Calculated properties

RPBE ΔSCF on r²SCAN+rVV10 geometries predicts that a Si atom (bonded to 4 W of the surface) of reacted SiI4 (split into Si (on W) and 4 × I (on W)) on bare (110)-oriented tungsten surface (coverage 0.88 × 10¹⁴ cm⁻²) (remark: not checked against measurements; other products may be lower) has a core-level Si 2p3/2 binding-energy shift (relative to Si bonded to 4 I in gaseous SiI4, after adding the adsorbate-free surface's work function) of -5.66 eV.
PBEsol ΔSCF on r²SCAN+rVV10 geometries gives a Si atom (in SiH3; bonded to 3 H, and to Au of the surface) of the adsorbed product of the step SiH4 → SiH3* + H* on bare Au(111) (coverage 0.86 per nm²) (remark: not checked against measurements; the real surface's full reconstruction is left out; the product may have lower forms) a core-level Si 2p3/2 binding-energy shift (relative to Si bonded to 4 H in gaseous SiH4, after adding the adsorbate-free surface's work function) of -2.54 eV.
PBEsol ΔSCF on r²SCAN+rVV10 geometries gives a Si atom (in SiH; bonded to H, and to 3 Pt of the surface; one of 2 alike) of reacted Si2H6 (split into 2 × SiH (on Pt) and 4 × H (on Pt)) on bare Pt(111) (coverage 0.94 per nm²) (remark: not checked against measurements; other products may be lower) a core-level Si 2p3/2 binding-energy shift (relative to Si bonded to 3 H and Si in gaseous Si2H6, after adding the adsorbate-free surface's work function) of -0.99 eV.
PBEsol ΔSCF on r²SCAN+rVV10 geometries gives a Si atom (bonded to 2 H and 2 Cl) of intact adsorbed SiH2Cl2 on bare β-Si3N4(10-10) (coverage 0.76 per nm²) (remark: not checked against measurements; at best metastable, as a reacted form is lower) a core-level Si 2p3/2 binding-energy shift (relative to Si bonded to 2 H and 2 Cl in gaseous SiH2Cl2) of -0.50 eV.
r²SCAN ΔSCF on r²SCAN+rVV10 geometries predicts that a Si atom (in SiH3; bonded to 3 H, and to As of the surface) of the adsorbed product of the step SiH3(NiPr2) → SiH3* + NiPr2* on bare, unpassivated (110) GaAs (coverage 0.74 × 10¹⁴ cm⁻²) (remark: not checked against measurements; the product may have lower forms) has a core-level Si 2p3/2 binding-energy shift (relative to Si bonded to 3 H and N in gaseous SiH3(NiPr2)) of -0.96 eV, an initial-state part of the Si 2p3/2 shift (relative to Si bonded to 3 H and N in gaseous SiH3(NiPr2)) of 1.29 eV and a final-state (screening) part of the Si 2p3/2 shift (relative to Si bonded to 3 H and N in gaseous SiH3(NiPr2)) of -2.25 eV.
PBEsol ΔSCF on r²SCAN+rVV10 geometries predicts that a Si atom (bonded to 3 O and C) of intact adsorbed SiPh(OMe)3 on dried amorphous SiO2, with strained, exposed Si and 1.4 free OH per nm² (coverage 0.69 per nm²) (remark: not checked against measurements; one small patch, and a learned potential made the glass; the surface is metastable, as it has a lower form; at best metastable, as a reacted form is lower) has a core-level Si 2p3/2 binding-energy shift (relative to Si bonded to 3 O and C in gaseous SiPh(OMe)3) of 1.39 eV.
PBEsol ΔSCF on r²SCAN+rVV10 geometries gives a Si atom (bonded to 2 N and 2 C) of intact adsorbed SiMe2(NMe2)2 on bare, unpassivated (001) surface of the monoclinic polymorph of HfO₂ (coverage 0.95 × 10¹⁴ cm⁻²) (remark: not checked against measurements; the surface is metastable, as it has a lower form; a bond of the surface opens) a core-level Si 2p3/2 binding-energy shift (relative to Si bonded to 2 N and 2 C in gaseous SiMe2(NMe2)2) of 0.80 eV.
r²SCAN ΔSCF on r²SCAN+rVV10 geometries gives a Si atom (bonded to 3 C and Cl) of intact adsorbed SiMe3Cl on bare, unpassivated (101̄0) GaN (coverage 1.01 × 10¹⁴ cm⁻²) (remark: not checked against measurements; at best metastable, as a reacted form is lower) a core-level Si 2p3/2 binding-energy shift (relative to Si bonded to 3 C and Cl in gaseous SiMe3Cl) of -0.12 eV, an initial-state part of the Si 2p3/2 shift (relative to Si bonded to 3 C and Cl in gaseous SiMe3Cl) of 1.09 eV and a final-state (screening) part of the Si 2p3/2 shift (relative to Si bonded to 3 C and Cl in gaseous SiMe3Cl) of -1.21 eV.
PBEsol ΔSCF on r²SCAN+rVV10 geometries predicts that a Si atom (bonded to 2 H and 2 I, and to N of the surface) of intact adsorbed SiH2I2 on NH₂/H-terminated Si(100)-(2×1) (one of each per dimer, all NH₂ on the same side of the dimer row) (coverage 0.85 × 10¹⁴ cm⁻²) (remark: not checked against measurements; at best metastable, as a reacted form is lower) has a core-level Si 2p3/2 binding-energy shift (relative to Si bonded to 2 H and 2 I in gaseous SiH2I2) of -2.59 eV.
RPBE ΔSCF on r²SCAN+rVV10 geometries gives a Si atom (bonded to 3 H and N) of intact adsorbed SiH3(NMe2) on Ir(111) with one fcc-bound O atom per four top-layer Ir atoms (2×2 periodicity) (coverage 0.98 × 10¹⁴ cm⁻²) (remark: not checked against measurements; at best metastable, as a reacted form is lower) a core-level Si 2p3/2 binding-energy shift (relative to Si bonded to 3 H and N in gaseous SiH3(NMe2), after adding the adsorbate-free surface's work function) of -0.51 eV.
r²SCAN ΔSCF on r²SCAN+rVV10 geometries gives a Si atom (bonded to 4 Cl, and to O of the surface) of intact adsorbed SiCl4 on bare, unpassivated (1̄11) surface of the monoclinic polymorph of ZrO₂ (coverage 0.75 × 10¹⁴ cm⁻²) (remark: not checked against measurements; at best metastable, as a reacted form is lower) a core-level Si 2p3/2 binding-energy shift (relative to Si bonded to 4 Cl in gaseous SiCl4) of -2.05 eV, an initial-state part of the Si 2p3/2 shift (relative to Si bonded to 4 Cl in gaseous SiCl4) of -0.66 eV and a final-state (screening) part of the Si 2p3/2 shift (relative to Si bonded to 4 Cl in gaseous SiCl4) of -1.39 eV.
HSE06 ΔSCF on r²SCAN+rVV10 geometries predicts that a Si atom (in Cl5Si2; bonded to 2 Cl and Si, and to O of the surface) of the adsorbed product of the step O-H* + Si2Cl6 → O-Si(SiCl3)Cl2* + HCl (SiCl3 = trichlorosilyl) on Al₂O₃ (amorphous, 7.2 surface OH per nm²) (coverage 0.90 × 10¹⁴ cm⁻²) (remark: not checked against measurements; one small patch, and a learned potential made the glass; the surface is metastable, as it has a lower form; the product may have lower forms) has a core-level Si 2p3/2 binding-energy shift (relative to Si bonded to 3 Cl and Si in gaseous Si2Cl6) of -1.84 eV.
HSE06 ΔSCF on r²SCAN+rVV10 geometries gives a Si atom (bonded to 4 Cl, and to O of the surface) of intact adsorbed SiCl4 on hydroxylated anatase TiO₂(001) at a terminal OH coverage of 4.7 nm⁻² (coverage 0.78 × 10¹⁴ cm⁻²) (remark: not checked against measurements; the real surface's full reconstruction is left out) a core-level Si 2p3/2 binding-energy shift (relative to Si bonded to 4 Cl in gaseous SiCl4) of -1.32 eV.
r²SCAN ΔSCF on r²SCAN+rVV10 geometries gives a Si atom (in H7NSi3; bonded to 2 H and N, and to N of the surface; one of 2 alike) of reacted trisilylamine (split into H7NSi3 (on N) and 2 × H (on Al)) on bare AlN(10-10) (coverage 1.08 per nm²) (remark: not checked against measurements; other products may be lower) a core-level Si 2p3/2 binding-energy shift (relative to Si bonded to 3 H and N in gaseous SiH3(NSi2H6)) of -0.58 eV, an initial-state part of the Si 2p3/2 shift (relative to Si bonded to 3 H and N in gaseous SiH3(NSi2H6)) of 1.02 eV and a final-state (screening) part of the Si 2p3/2 shift (relative to Si bonded to 3 H and N in gaseous SiH3(NSi2H6)) of -1.60 eV.
PBEsol ΔSCF on r²SCAN+rVV10 geometries gives a Si atom (bonded to 2 O and 2 C) of intact adsorbed SiMe2(OMe)2 on bare Cu(111) (coverage 1.14 per nm²) (remark: not checked against measurements; the hole is probably overscreened in this small cell) a core-level Si 2p3/2 binding-energy shift (relative to Si bonded to 2 O and 2 C in gaseous SiMe2(OMe)2, after adding the adsorbate-free surface's work function) of 0.25 eV.
HSE06 ΔSCF on r²SCAN+rVV10 geometries predicts that a Si atom (in SiH3; bonded to 3 H, and to Si of the surface) of the adsorbed product of the step Si-H* + SiH3(NiPr2) → Si-SiH3* + HNiPr2 on Si0.5Ge0.5(100)-(2×1), with one H on each dimer atom (coverage 0.82 per nm²) (remark: not checked against measurements; one random arrangement of the alloy; the product may have lower forms) has a core-level Si 2p3/2 binding-energy shift (relative to Si bonded to 3 H and N in gaseous SiH3(NiPr2)) of -1.66 eV.
RPBE ΔSCF on r²SCAN+rVV10 geometries gives a Si atom (in C3H9Si; bonded to 3 C, and to Si and Ti of the surface) of reacted SiMe3(OMe) (split into C3H9Si (on Si and Ti) and CH3O (on Ti)) on TiSi₂(001) (Strukturbericht C54, clean surface) (coverage 0.64 × 10¹⁴ cm⁻²) (remark: not checked against measurements; the thin slab distorts; the surface is metastable, as it has a lower form; other products may be lower) a core-level Si 2p3/2 binding-energy shift (relative to Si bonded to O and 3 C in gaseous SiMe3(OMe), after adding the adsorbate-free surface's work function) of -2.47 eV.
PBEsol ΔSCF on r²SCAN+rVV10 geometries predicts that a Si atom (in C3H9Si; bonded to 3 C, and to Ge of the surface) of the adsorbed product of the step Ge-H* + SiMe3(NMe2) → Ge-SiMe3* + HNMe2 on H-terminated Ge(111) (one H per top-layer Ge atom) (coverage 0.80 × 10¹⁴ cm⁻²) (remark: not checked against measurements; the product may have lower forms) has a core-level Si 2p3/2 binding-energy shift (relative to Si bonded to N and 3 C in gaseous SiMe3(NMe2)) of -1.28 eV.
PBEsol ΔSCF on r²SCAN+rVV10 geometries gives a Si atom (in H8NSi3; bonded to 4 H and N) of reacted trisilylamine (split into H8NSi3 (on O and Zn) and H (on Zn)) on hydroxylated wurtzite ZnO(0001) with a bridging OH density of 5.6 × 10¹⁴ cm⁻² (coverage 0.92 × 10¹⁴ cm⁻²) (remark: not checked against measurements; the slab has an unscreened polarization field; other products may be lower) a core-level Si 2p3/2 binding-energy shift (relative to Si bonded to 3 H and N in gaseous SiH3(NSi2H6)) of -3.13 eV.